Simulation summary

Ba₂ScTiO₆ (Fm3̄m, No. 225); OFR2 (remark: doubtful); formation energy: -3.14 eV atom⁻¹
Sc₄PdIn₃ (P4/mmm, No. 123); r2SCAN; formation energy: -0.65 eV atom⁻¹